DFT results

| crystal | case | method | remark | Gibbs energy of the fifth transition state relative to the separated reactants (Si-O forms, 25 °C) [kJ/mol] |
|---|---|---|---|---|
| Si–N bond cleavage in the silicon nitride cluster model Si(NH$_2$)$_3$-N(SiH$_3$)$_2$ by HF with H$_3$PO$_4$ in aqueous solution | reactants plus 3 explicit H2O, preformed etchant complex conc. 1 M, associative mechanism | r2SCAN-D4/SMD//B3LYP-D4 | this method missed its lab check; no saddle was found, so a constrained structure stands in for it | -46.7 |